Simulation summary

Formula; System; Theory; Remark; Result
gaseous GeMe3(OiPr); name: isopropoxytrimethylgermane; binary-encounter-Bethe (BEB) theory on G0W0 levels//ωB97X-D3(BJ); this method missed its lab check; maximum total electron-impact ionization cross section 23.8 Å²
gaseous La(NH2)(OEt)2; name: amidodiethoxolanthanum; binary-encounter-Bethe (BEB) theory on G0W0 levels//ωB97X-D3(BJ); not checked against measurements; "maximum total electron-impact ionization cross section 25.3 Å²; electron energy at which the ionization cross section peaks 75 eV"
gaseous MnMe(CO)2; name: dicarbonyl(methyl)manganese; binary-encounter-Bethe (BEB) theory on G0W0 levels//ωB97X-D3(BJ); not checked against measurements; "maximum total electron-impact ionization cross section 13.8 Å²; electron energy at which the ionization cross section peaks 85 eV"
gaseous Ru(allyl)I(CO)2; name: (allyl)dicarbonyliodoruthenium; binary-encounter-Bethe (BEB) theory on G0W0 levels//ωB97X-D3(BJ); not checked against measurements; "maximum total electron-impact ionization cross section 25.4 Å²; electron energy at which the ionization cross section peaks 72 eV"
gaseous Cu(NH3); name: amminecopper; binary-encounter-Bethe (BEB) theory on G0W0 levels//ωB97X-D3(BJ); not checked against measurements; "maximum total electron-impact ionization cross section 8.78 Å²; electron energy at which the ionization cross section peaks 80 eV"
gaseous MgCp(SiH3); name: (cyclopentadienyl)(silyl)magnesium; binary-encounter-Bethe (BEB) theory on Hartree-Fock orbitals with an ωB97M-V threshold; this method missed its lab check; maximum total electron-impact ionization cross section 18.0 Å²
gaseous GeH; name: germylidyne radical; binary-encounter-Bethe (BEB) theory on G0W0 levels//ωB97X-D3(BJ); this method missed its lab check; maximum total electron-impact ionization cross section 5.07 Å²
gaseous Rh(OMe); name: methoxorhodium; binary-encounter-Bethe (BEB) theory on G0W0 levels//ωB97X-D3(BJ); not checked against measurements; "maximum total electron-impact ionization cross section 13.1 Å²; electron energy at which the ionization cross section peaks 75 eV"
gaseous Ir(OH)2; name: dihydroxoiridium; binary-encounter-Bethe (BEB) theory on G0W0 levels//ωB97X-D3(BJ); "not checked against measurements; a ground state's spin is unsure; spin-contaminated"; "maximum total electron-impact ionization cross section 11.0 Å²; electron energy at which the ionization cross section peaks 79 eV"
gaseous SiMe2Et; name: ethyldimethylsilicon; binary-encounter-Bethe (BEB) theory on G0W0 levels//ωB97X-D3(BJ); this method missed its lab check; maximum total electron-impact ionization cross section 16.6 Å²
gaseous SrO; name: strontium monoxide; binary-encounter-Bethe (BEB) theory on G0W0 levels//ωB97X-D3(BJ); this method missed its lab check; maximum total electron-impact ionization cross section 10.2 Å²
gaseous SbEtCl2; name: dichloro(ethyl)antimony; binary-encounter-Bethe (BEB) theory on Hartree-Fock orbitals with an ωB97M-V threshold; this method missed its lab check; maximum total electron-impact ionization cross section 15.7 Å²
gaseous CrF5; name: chromium pentafluoride; binary-encounter-Bethe (BEB) theory on G0W0 levels//ωB97X-D3(BJ); not checked against measurements; "maximum total electron-impact ionization cross section 9.17 Å²; electron energy at which the ionization cross section peaks 121 eV"
gaseous GeH3(NHMe); name: (methylamino)germane; binary-encounter-Bethe (BEB) theory on Hartree-Fock orbitals with an ωB97M-V threshold; this method missed its lab check; maximum total electron-impact ionization cross section 9.72 Å²
gaseous COBr; name: bromooxocarbon; binary-encounter-Bethe (BEB) theory on G0W0 levels//ωB97X-D3(BJ); this method missed its lab check; maximum total electron-impact ionization cross section 7.11 Å²
gaseous InH(OMe); name: hydrido(methoxo)indium; binary-encounter-Bethe (BEB) theory on Hartree-Fock orbitals with an ωB97M-V threshold; this method missed its lab check; maximum total electron-impact ionization cross section 8.94 Å²
gaseous Si(O)MeF; name: fluoro(methyl)oxosilicon; binary-encounter-Bethe (BEB) theory on Hartree-Fock orbitals with an ωB97M-V threshold; this method missed its lab check; maximum total electron-impact ionization cross section 7.76 Å²
gaseous InH2Ph; name: dihydrido(phenyl)indium; binary-encounter-Bethe (BEB) theory on Hartree-Fock orbitals with an ωB97M-V threshold; this method missed its lab check; maximum total electron-impact ionization cross section 17.3 Å²
gaseous MgBr(NH2); name: amidobromomagnesium; binary-encounter-Bethe (BEB) theory on Hartree-Fock orbitals with an ωB97M-V threshold; this method missed its lab check; maximum total electron-impact ionization cross section 9.57 Å²
gaseous CFBr3; name: tribromofluoromethane; binary-encounter-Bethe (BEB) theory on Hartree-Fock orbitals with an ωB97M-V threshold; this method missed its lab check; maximum total electron-impact ionization cross section 13.4 Å²
gaseous c-C4H2F6; name: 1,1,2,2,3,3-hexafluorocyclobutane; binary-encounter-Bethe (BEB) theory on G0W0 levels//ωB97X-D3(BJ); this method missed its lab check; maximum total electron-impact ionization cross section 13.6 Å²
gaseous GeH2(SiH3); name: dihydrido(silyl)germanium; binary-encounter-Bethe (BEB) theory on Hartree-Fock orbitals with an ωB97M-V threshold; this method missed its lab check; maximum total electron-impact ionization cross section 9.08 Å²
gaseous Hf(NMe2)2(OMe); name: bis(dimethylamido)(methoxo)hafnium; binary-encounter-Bethe (BEB) theory on G0W0 levels//ωB97X-D3(BJ); not checked against measurements; "maximum total electron-impact ionization cross section 28.2 Å²; electron energy at which the ionization cross section peaks 72 eV"
gaseous GaF3(CO); name: carbonyltrifluorogallium; binary-encounter-Bethe (BEB) theory on G0W0 levels//ωB97X-D3(BJ); this method missed its lab check; maximum total electron-impact ionization cross section 8.91 Å²